Computed values

Compound & Symmetry & System & Functional & Remark & Isotropic hyperfine constant a(²⁹Si) [MHz] & b(²⁹Si) (A∥ = a + 2b) [MHz] \\
\hline
c-silicon & - & substitutional Zn atom complexed with a substitutional S atom, charge +1, spin 1/2, about Cs symmetry, nucleus: Si with 4 Si at 2.36 to 2.37 Å, 3.83 Å from the atom with the most spin, mean of 2 alike & HSE06 & probably depends on the cell's size; the isotropic part lacks core polarization & -8.51 & -4.53 \\
4H-silicon carbide & P6$_{3}$mc, hexagonal & vanadium replacing Si complexed with a C-on-Si antisite defect, 4H polytype, charge -1, spin 1, on the quasi-cubic site of Si and the quasi-cubic site of Si, about C1 symmetry, nucleus: Si with 4 C at 1.83 to 1.90 Å, 3.13 Å from the atom with the most spin & DD-PBE0 on HSE06 geometries & the isotropic part lacks core polarization & -21.4 & -0.91 \\
beta-silicon nitride & - & Se replacing N, charge +2, spin 1/2, on the N site with 3 Si at a mean 1.73 Å, about C3h symmetry, nucleus: Si with 4 N at 1.72 to 1.78 Å, 3.39 Å from the atom with the most spin, mean of 6 alike & r2SCAN on HSE06 geometries & the isotropic part lacks core polarization & 6.90 & -0.48 \\
zinc-blende SiGe & F-43m & Cd on Si's site, an ordered alloy, charge -1, spin 1/2, about Cs symmetry, nucleus: Si with 4 Ge at 2.38 to 2.41 Å, 6.24 Å from the atom with the most spin & r2SCAN on HSE06 geometries & sensitive to the k-mesh; the isotropic part lacks core polarization & -9.92 & -3.05 \\